Calculated properties

orthorhombic (Pca2_1) Hf0.5Zr0.5O2(001) ferroelectric capacitor with W(110) electrodes at zero bias, 8 cation planes thick, ordered alloy, bcc W strained to fit the film, abrupt single-domain model, polarization counted from cubic fluorite, with 1/2 F added for each outermost cation at its top interface, polarized away from the top interface, at the interface that the polarization points toward; r²SCAN+rVV10 (remark: not checked against measurements); area-normalised count of contacts from film hafnium to electrode tungsten: 15.1 per nm²; shortest Hf(film)–W(electrode) distance: 2.84 Å; average Hf–W contact length (Hf in the film, W in the electrode): 3.29 Å